Calculated properties

We ran r²SCAN on Ni2ScYP2 [Pmn21] and found that its formation energy is -1.21 eV atom⁻¹. We ran PBE0 on CsBiF6 [P3m1] and found that its formation energy is -2.28 eV atom⁻¹. When Cs2AuAs [Cmcm] is calculated with r²SCAN, the formation energy is -0.62 eV atom⁻¹. We ran r²SCAN+rVV10 on AgSnSbTe3 [Imm2] and found that its formation energy is -0.15 eV atom⁻¹.